{"compound": "InAlSeS₂", "space_group": "Cmc2₁", "method": "r²SCAN and r²SCAN+rVV10", "remark": "signs depend on the cell's orientation", "clamped-ion electro-optic coefficient r23 [pm/V]": -0.51, "clamped-ion electro-optic coefficient r33 [pm/V]": -1.01, "clamped-ion electro-optic coefficient r13 [pm/V]": -0.94, "clamped-ion electro-optic coefficient r42 [pm/V]": -0.43, "clamped-ion electro-optic coefficient r51 [pm/V]": -0.94}
{"compound": "Na₂HPO₃·5H₂O", "space_group": "Pmn2₁", "method": "r²SCAN and r²SCAN+rVV10", "remark": "signs depend on the cell's orientation", "clamped-ion electro-optic coefficient r23 [pm/V]": 0.07, "clamped-ion electro-optic coefficient r13 [pm/V]": -0.19, "clamped-ion electro-optic coefficient r51 [pm/V]": -0.19, "clamped-ion electro-optic coefficient r42 [pm/V]": 0.07, "clamped-ion electro-optic coefficient r33 [pm/V]": 0.02}
{"compound": "Ca₄Al₂Si₂O₁₁", "space_group": "C2", "method": "r²SCAN", "remark": "signs depend on the cell's orientation", "clamped-ion electro-optic coefficient r32 [pm/V]": 0.23, "clamped-ion electro-optic coefficient r43 [pm/V]": 0.23, "clamped-ion electro-optic coefficient r12 [pm/V]": -0.10, "clamped-ion electro-optic coefficient r61 [pm/V]": -0.10, "clamped-ion electro-optic coefficient r52 [pm/V]": -0.03, "clamped-ion electro-optic coefficient r22 [pm/V]": -0.08}
{"compound": "MgRh₂SnO₆", "space_group": "R3", "method": "r²SCAN", "remark": "signs depend on the cell's orientation", "clamped-ion electro-optic coefficient r33 [pm/V]": -1.75, "clamped-ion electro-optic coefficient r22 [pm/V]": 0.96, "clamped-ion electro-optic coefficient r13 [pm/V]": 0.27, "clamped-ion electro-optic coefficient r11 [pm/V]": -0.26, "clamped-ion electro-optic coefficient r51 [pm/V]": 0.26, "clamped-ion electro-optic coefficient r41 [pm/V]": 0.00}
{"compound": "K₃VO(CO₃)(O₂)₂", "space_group": "Cm", "method": "r²SCAN", "remark": "signs depend on the cell's orientation", "clamped-ion electro-optic coefficient r51 [pm/V]": -0.96, "clamped-ion electro-optic coefficient r11 [pm/V]": -1.54, "clamped-ion electro-optic coefficient r31 [pm/V]": -1.16, "clamped-ion electro-optic coefficient r13 [pm/V]": -0.97, "clamped-ion electro-optic coefficient r42 [pm/V]": -0.50, "clamped-ion electro-optic coefficient r23 [pm/V]": -0.49}
{"compound": "CaAg₂SiSe₄", "space_group": "I222", "method": "r²SCAN and r²SCAN+rVV10", "remark": "signs depend on the cell's orientation", "clamped-ion electro-optic coefficient r63 [pm/V]": 0.35, "clamped-ion electro-optic coefficient r41 [pm/V]": 0.37, "clamped-ion electro-optic coefficient r52 [pm/V]": 0.29}
{"compound": "LaScGe₂O₇", "space_group": "C2", "method": "r²SCAN", "remark": "signs depend on the cell's orientation", "clamped-ion electro-optic coefficient r32 [pm/V]": -0.08, "clamped-ion electro-optic coefficient r43 [pm/V]": -0.07, "clamped-ion electro-optic coefficient r61 [pm/V]": 0.23, "clamped-ion electro-optic coefficient r52 [pm/V]": 0.20, "clamped-ion electro-optic coefficient r12 [pm/V]": 0.22, "clamped-ion electro-optic coefficient r41 [pm/V]": 0.20}
{"compound": "Rb2Ga2P2S9", "space_group": "Pmn21", "method": "r²SCAN and r²SCAN+rVV10", "remark": "signs depend on the cell's orientation", "clamped-ion electro-optic coefficient r51 [pm/V]": 1.65, "clamped-ion electro-optic coefficient r33 [pm/V]": -2.36, "clamped-ion electro-optic coefficient r13 [pm/V]": 1.63, "clamped-ion electro-optic coefficient r42 [pm/V]": -0.89, "clamped-ion electro-optic coefficient r23 [pm/V]": -0.91}
{"compound": "BiGa₂OF₇", "space_group": "Imm2", "method": "r²SCAN", "remark": "signs depend on the cell's orientation", "clamped-ion electro-optic coefficient r33 [pm/V]": -0.06, "clamped-ion electro-optic coefficient r42 [pm/V]": 0.51, "clamped-ion electro-optic coefficient r13 [pm/V]": 0.59, "clamped-ion electro-optic coefficient r23 [pm/V]": 0.51, "clamped-ion electro-optic coefficient r51 [pm/V]": 0.56}
{"compound": "zinc-blende ZnSe", "method": "r²SCAN", "remark": "signs depend on the cell's orientation", "clamped-ion electro-optic coefficient r41 [pm/V]": -2.27}
{"compound": "LaTiNbO6", "space_group": "C2", "method": "r²SCAN", "remark": "signs depend on the cell's orientation", "clamped-ion electro-optic coefficient r12 [pm/V]": -0.09, "clamped-ion electro-optic coefficient r52 [pm/V]": 0.07, "clamped-ion electro-optic coefficient r43 [pm/V]": -0.17, "clamped-ion electro-optic coefficient r41 [pm/V]": 0.08, "clamped-ion electro-optic coefficient r22 [pm/V]": -0.03, "clamped-ion electro-optic coefficient r63 [pm/V]": 0.08}
{"compound": "Mg₂ZnSe₂S", "space_group": "Cmc2₁", "method": "r²SCAN", "remark": "signs depend on the cell's orientation", "clamped-ion electro-optic coefficient r42 [pm/V]": -0.42, "clamped-ion electro-optic coefficient r23 [pm/V]": -0.43, "clamped-ion electro-optic coefficient r13 [pm/V]": -0.40, "clamped-ion electro-optic coefficient r51 [pm/V]": -0.39, "clamped-ion electro-optic coefficient r33 [pm/V]": 0.79}
{"compound": "Na₂GeO₃", "space_group": "Cmc2₁", "method": "r²SCAN", "remark": "signs depend on the cell's orientation", "clamped-ion electro-optic coefficient r33 [pm/V]": -0.03, "clamped-ion electro-optic coefficient r13 [pm/V]": -0.15, "clamped-ion electro-optic coefficient r23 [pm/V]": -0.04, "clamped-ion electro-optic coefficient r51 [pm/V]": -0.14, "clamped-ion electro-optic coefficient r42 [pm/V]": -0.03}
{"compound": "YBiSe₃", "space_group": "R3m", "method": "r²SCAN and r²SCAN+rVV10", "remark": "signs depend on the cell's orientation", "clamped-ion electro-optic coefficient r33 [pm/V]": 6.38, "clamped-ion electro-optic coefficient r22 [pm/V]": -3.12, "clamped-ion electro-optic coefficient r51 [pm/V]": -2.63, "clamped-ion electro-optic coefficient r13 [pm/V]": -1.80}
{"compound": "half-Heusler HfIrSb", "space_group": "F-43m", "method": "r²SCAN", "remark": "signs depend on the cell's orientation", "clamped-ion electro-optic coefficient r41 [pm/V]": 2.82}
{"compound": "Bi₃W₂SbO₁₂", "space_group": "P1", "method": "r²SCAN", "remark": "signs depend on the cell's orientation", "clamped-ion electro-optic coefficient r22 [pm/V]": -1.49, "clamped-ion electro-optic coefficient r12 [pm/V]": -0.75, "clamped-ion electro-optic coefficient r43 [pm/V]": -0.74, "clamped-ion electro-optic coefficient r32 [pm/V]": -0.70, "clamped-ion electro-optic coefficient r61 [pm/V]": -0.78, "clamped-ion electro-optic coefficient r33 [pm/V]": 0.16}